DFT results

Si5C7 (Cm) / r²SCAN / energy of formation 0.41 eV per atom
Cd2HgS3 (Cmc21) / r²SCAN / energy of formation -0.63 eV per atom